Simulation summary

Calculations on the MgYZn(10-10) surface (P-62m) (d_slab = 19.3 Å) with BLYP yield a density of states within about 0.2 eV of the Fermi level of 0.983 states/eV per atom.
With PBEsol, we obtain for a neutral vacancy on the Mn sublattice (V_{Mn}) (next to 8 Ti) in Ti2NbMn3 (P4/mmm) (24-atom cell, chemical potentials of the pure elements) a formation energy of 2.1 eV.
Calculations on a Ta dopant on a Nb site (Ta_{Nb}) (site 2 of 2) in Zr3Nb2MoN6 (P3m1) (on 1 of 8 sublattice sites) with PBEsol yield a density of states within about 0.4 eV of the Fermi level of 0.397 states/eV per atom.
Calculations on Cd4ZnSTeSe3 (C2) with PET-MAD-S 1.6 (machine-learned potential) yield a shear modulus (Hill average) of 17.31 GPa, a Young's modulus (Hill average) of 46.52 GPa, a highest zone-centre vibration of the computed cell of 270.4 cm⁻¹, an energy of mixing from Cd4ZnSTe4 and Cd4ZnSSe4 in the Imm2 structure of 5.826 meV/atom, a Poisson's ratio (Hill average) of 0.343 and a longitudinal speed of sound in a polycrystal of 3.663 km/s.
With PET-OMAD-S (machine-learned potential), we obtain for TiTaW4 (Cmmm) a volume of 16 Å³ per atom.
With PET-OMat-S (machine-learned potential), we obtain for a neutral Mn vacancy (site 2 of 2) in YMn2Si (R3m) (32-atom cell, from the pure elements) a formation energy of 1.9 eV.
Calculations on a neutral N vacancy (site 2 of 2) in Ti8CN4 (R-3m) (26-atom cell, from the pure elements) with r2SCAN yield a formation energy of 4.7 eV.
Calculations on the V3Mo(0 1 0) surface (Cmcm) (d_slab = 4.2 Å) with EV93 yield a density of states within about 0.2 eV of the Fermi level of 1.646 states/eV per atom.
With r²SCAN+D3(BJ)-ATM, we obtain for the Ba3Sr2In4(10-11) surface (P-3m1) (d_slab = 18.4 Å) a work function of 2.3 eV.
Calculations on Sn substituting for Bi in Pt5GaBi (P4/mmm) (1 in 4) with PET-OMat-S (machine-learned potential) yield a substitution energy of -0.9 eV.
With r2SCAN, we obtain for the Ga5P4Sb(1 0 0) surface (I-4) (d_slab = 8.8 Å) an ionization potential of 4.9 eV.
Calculations on the ScZnIn(11-20) surface (P63mc) (d_slab = 6.7 Å) with r2SCAN yield a work function of 4.3 eV.
Calculations on a Gd dopant on a Ba site (Gd_{Ba}) in BaCu3O4 (Cmmm) (on 1 of 4 sublattice sites) with r2SCAN (remark: doubtful) yield a net spin moment of the cell of 11.09 μB.
With PBEsol, we obtain for BaCaRu2O8 (R-3) a calculated widest gap near the Fermi level of 0.465 eV and a calculated gap between filled and empty levels of 0.465 eV.
With HSE06, we obtain for the (11-20) surface of RaCd2P2 (P-3m1) (6.6 Å film) an electron affinity of 3.0 eV.
With MACE-MPA-0 (machine-learned potential), we obtain for the orthorhombic perovskite bismuth indate(1 0 0) surface (Pna21) (d_slab = 11.9 Å) a surface energy of 0.7 J/m².